[r²SCAN+U, with HSE06's ε∞] spinel CoCr2O4: static dielectric constant = 9.8
[r²SCAN+rVV10] alpha-B2O3 [P3121]: static dielectric constant = 5.1; vs experiment: B2O3 (amorphous): static permittivity 3.2 (trace sodium oxide impurity)
[r²SCAN, with HSE06's ε∞] Ag5(HF2)2F8 [C2/m]: static dielectric constant = 8.1
[r²SCAN+U, with HSE06's ε∞] Mg2CoO4 [P4122]: static dielectric constant = 8.9